DFT results

## Pd3Bi2AlCl2 (space group I-4m2), at 1 GPa
PBE+D3(BJ) results
theoretical band gap: 0.0 eV

## Hf6CN5 (space group P-3m1), -0.5% strain applied along the [1-100] axis
PET-OMat-S (machine-learned potential) results
energy relative to the unstrained cell: 0.301 meV/atom
uniaxial stress, positive in tension: -1.665 GPa

## LiPb (space group Fd-3m), in the LiIn lattice
DFT-PBE results
theoretical band gap: 0.0 eV

## ordered Hf0.75Ti0.25O2 (space group Immm), (001) plane strained biaxially by +2.25%
DFT-PBE results
remark: doubtful
mean electron effective mass: 1.53 m_e

## Ga3AlN2P2 (space group Cm)
DFT (r2SCAN) results
lattice constant a: 12.97 Å
lattice constant b: 3.504 Å
lattice constant c: 6.070 Å
density: 4.429 g/cm³
mean distance to the nearest neighbour: 2.062 Å
β of the conventional cell: 117.6 °

## ordered Sc0.5Al0.5N (space group P-4m2)
PET-MAD-S 1.6 (machine-learned potential) results
volume: 12 Å³/atom

## Mg2HgS3 (space group P3m1)
MACE-MPA-0 (machine-learned potential) results
remark: without LO-TO splitting
highest zone-center phonon frequency: 373 cm-1

## ordered AlP0.5As0.5 (space group R3m)
DFT-PBEsol results
mean electron effective mass: 0.32 m_e

## TiSe2, 2D sheet
PET-OMat-S (machine-learned potential) results
mean in-plane Young's modulus of the sheet: 55.78 N/m

## GaAl2AsSb2 (space group Imm2), at p = 3 GPa
HSE06@PBE results
theoretical smallest direct gap: 1.392 eV

## ordered Mg0.5Zn0.5O (space group R-3m)
rigid-ion Morse (force field) results
energy relative to the Cm structure: -95.40 meV/atom

## Mn3Fe3Sn2 (space group P-6m2), (0001) plane strained biaxially by +1%
DFT-PBEsol results
volume: 13 Å³/atom